According to r2SCAN, cubic NdB6 (space group Pm-3m) has a Nd 5d partial density of states at the Fermi level per eV per Nd atom of 0.35 and a B 2p partial density of states at the Fermi level per eV per B atom of 0.056.
According to r2SCAN, tetragonal In4Pt4Ba (space group P42/nmc) has a Ba 5d partial density of states at the Fermi level per eV per Ba atom of 0.33, a Pt 5d partial density of states at the Fermi level per eV per Pt atom of 0.29, an In 5s partial density of states at the Fermi level per eV per In atom of 0.082 and an In 5p partial density of states at the Fermi level per eV per In atom of 0.51.
According to r2SCAN, hexagonal Mn3Nb3Ge2Si (space group P-62m) has a Nb 4d partial density of states at the Fermi level per eV per Nb atom of 0.81, a Mn 3d partial density of states at the Fermi level per eV per Mn atom of 0.53, a Ge 4s partial density of states at the Fermi level per eV per Ge atom of 0.005, a Ge 4p partial density of states at the Fermi level per eV per Ge atom of 0.095 and a Si 3p partial density of states at the Fermi level per eV per Si atom of 0.079.
At the r²SCAN+rVV10 level, monoclinic Mn2Na3Te4 (space group C2/c) shows a Mn 3d partial density of states at the Fermi level per eV per Mn atom of 0.086, a Te 5s partial density of states at the Fermi level per eV per Te atom of 0.003 and a Te 5p partial density of states at the Fermi level per eV per Te atom of 0.18.
At the r2SCAN level, monoclinic GaCoMn2N (space group C2/m) shows a Mn 3d partial density of states at the Fermi level per eV per Mn atom of 0.31, a Co 3d partial density of states at the Fermi level per eV per Co atom of 0.60, a Ga 4s partial density of states at the Fermi level per eV per Ga atom of 0.019, a Ga 4p partial density of states at the Fermi level per eV per Ga atom of 0.16 and a N 2p partial density of states at the Fermi level per eV per N atom of 0.091.
According to r2SCAN, monoclinic Ga2CuMg2 (space group C2/m) has a Cu 3d partial density of states at the Fermi level per eV per Cu atom of 0.093, a Ga 4s partial density of states at the Fermi level per eV per Ga atom of 0.061 and a Ga 4p partial density of states at the Fermi level per eV per Ga atom of 0.55.
According to r2SCAN, monoclinic BiAuPd4 (space group C2/m) has a Pd 4d partial density of states at the Fermi level per eV per Pd atom of 0.32, an Au 5d partial density of states at the Fermi level per eV per Au atom of 0.12, a Bi 6s partial density of states at the Fermi level per eV per Bi atom of 0.088 and a Bi 6p partial density of states at the Fermi level per eV per Bi atom of 0.47.
According to r²SCAN+rVV10, tetragonal Ca11Sb10 (space group I4/mmm) has a Ca 3d partial density of states at the Fermi level per eV per Ca atom of 0.11, a Sb 5s partial density of states at the Fermi level per eV per Sb atom of 0.026 and a Sb 5p partial density of states at the Fermi level per eV per Sb atom of 0.33.
According to r2SCAN, monoclinic Pt7RhB3 (space group Cm) has a Rh 4d partial density of states at the Fermi level per eV per Rh atom of 0.74, a Pt 5d partial density of states at the Fermi level per eV per Pt atom of 0.46 and a B 2p partial density of states at the Fermi level per eV per B atom of 0.12.
At the r2SCAN level, tetragonal Ga4InAu3Sr2 (space group P-4m2) shows a Sr 4d partial density of states at the Fermi level per eV per Sr atom of 0.45, an Au 5d partial density of states at the Fermi level per eV per Au atom of 0.10, an In 5s partial density of states at the Fermi level per eV per In atom of 0.033, an In 5p partial density of states at the Fermi level per eV per In atom of 0.24, a Ga 4s partial density of states at the Fermi level per eV per Ga atom of 0.052 and a Ga 4p partial density of states at the Fermi level per eV per Ga atom of 0.47.
At the r²SCAN+rVV10 level, AgPu2S4 (space group Fd-3m) shows an Ag 4d partial density of states at the Fermi level per eV per Ag atom of 0.007, a Pu 6d partial density of states at the Fermi level per eV per Pu atom of 0.13, a Pu 5f partial density of states at the Fermi level per eV per Pu atom of 4.22 and a S 3p partial density of states at the Fermi level per eV per S atom of 0.062.
According to r2SCAN, tetragonal AlSc8 (space group I4/mmm) has a Sc 3d partial density of states at the Fermi level per eV per Sc atom of 0.99 and an Al 3p partial density of states at the Fermi level per eV per Al atom of 0.28.
According to r²SCAN+rVV10, Y6BiSe4 (space group Cmcm) has an Y 4d partial density of states at the Fermi level per eV per Y atom of 0.86, a Bi 6s partial density of states at the Fermi level per eV per Bi atom of 0.013, a Bi 6p partial density of states at the Fermi level per eV per Bi atom of 0.065 and a Se 4p partial density of states at the Fermi level per eV per Se atom of 0.073.
According to r2SCAN, hexagonal Sn2Pd4LaSr (space group P-6m2) has a Sr 4d partial density of states at the Fermi level per eV per Sr atom of 0.33, a La 5d partial density of states at the Fermi level per eV per La atom of 0.62, a La 4f partial density of states at the Fermi level per eV per La atom of 0.077, a Pd 4d partial density of states at the Fermi level per eV per Pd atom of 0.27, a Sn 5s partial density of states at the Fermi level per eV per Sn atom of 0.031 and a Sn 5p partial density of states at the Fermi level per eV per Sn atom of 0.81.
At the r2SCAN level, tetragonal In5PdRh4 (space group P4/mmm) shows a Rh 4d partial density of states at the Fermi level per eV per Rh atom of 0.52, a Pd 4d partial density of states at the Fermi level per eV per Pd atom of 0.22, an In 5s partial density of states at the Fermi level per eV per In atom of 0.030 and an In 5p partial density of states at the Fermi level per eV per In atom of 0.21.
According to r2SCAN, hexagonal Sn2Ga3CoY3 (space group P-62m) has an Y 4d partial density of states at the Fermi level per eV per Y atom of 0.47, a Co 3d partial density of states at the Fermi level per eV per Co atom of 0.56, a Ga 4s partial density of states at the Fermi level per eV per Ga atom of 0.050, a Ga 4p partial density of states at the Fermi level per eV per Ga atom of 0.13, a Sn 5s partial density of states at the Fermi level per eV per Sn atom of 0.015 and a Sn 5p partial density of states at the Fermi level per eV per Sn atom of 0.17.
At the r2SCAN level, ThCr2Si2-type Co2SrSi2 (space group I4/mmm) shows a Sr 4d partial density of states at the Fermi level per eV per Sr atom of 0.22, a Co 3d partial density of states at the Fermi level per eV per Co atom of 0.39 and a Si 3p partial density of states at the Fermi level per eV per Si atom of 0.20.
According to r2SCAN, rhombohedral AgMg16Ba2 (space group R3m) has a Ba 5d partial density of states at the Fermi level per eV per Ba atom of 1.33 and an Ag 4d partial density of states at the Fermi level per eV per Ag atom of 0.027.
At the r2SCAN level, tetragonal FeCr2B2 (space group P4/mbm) shows a Cr 3d partial density of states at the Fermi level per eV per Cr atom of 0.99, a Fe 3d partial density of states at the Fermi level per eV per Fe atom of 0.42 and a B 2p partial density of states at the Fermi level per eV per B atom of 0.052.
According to r2SCAN, orthorhombic Sn2PdLa (space group Cmcm) has a La 5d partial density of states at the Fermi level per eV per La atom of 0.62, a La 4f partial density of states at the Fermi level per eV per La atom of 0.095, a Pd 4d partial density of states at the Fermi level per eV per Pd atom of 0.22, a Sn 5s partial density of states at the Fermi level per eV per Sn atom of 0.045 and a Sn 5p partial density of states at the Fermi level per eV per Sn atom of 0.28.
According to r2SCAN, tetragonal In2Pd3Mn (space group P4/mmm) has a Mn 3d partial density of states at the Fermi level per eV per Mn atom of 0.27, a Pd 4d partial density of states at the Fermi level per eV per Pd atom of 0.22, an In 5s partial density of states at the Fermi level per eV per In atom of 0.086 and an In 5p partial density of states at the Fermi level per eV per In atom of 0.34.
According to r2SCAN, hexagonal Ru2EuBa3O9 (space group P63/mmc) has a Ba 5d partial density of states at the Fermi level per eV per Ba atom of 0.023, a Eu 5d partial density of states at the Fermi level per eV per Eu atom of 0.065, a Eu 4f partial density of states at the Fermi level per eV per Eu atom of 3.75, a Ru 4d partial density of states at the Fermi level per eV per Ru atom of 0.53 and an O 2p partial density of states at the Fermi level per eV per O atom of 0.054.
According to r2SCAN, monoclinic RhNbMnSe4 (space group Cm) has a Mn 3d partial density of states at the Fermi level per eV per Mn atom of 0.13, a Rh 4d partial density of states at the Fermi level per eV per Rh atom of 0.39, a Nb 4d partial density of states at the Fermi level per eV per Nb atom of 0.68 and a Se 4p partial density of states at the Fermi level per eV per Se atom of 0.13.
At the r2SCAN level, tetragonal Ni3Sc2Ca (space group P4/mmm) shows a Ca 3d partial density of states at the Fermi level per eV per Ca atom of 0.42, a Sc 3d partial density of states at the Fermi level per eV per Sc atom of 0.57 and a Ni 3d partial density of states at the Fermi level per eV per Ni atom of 0.41.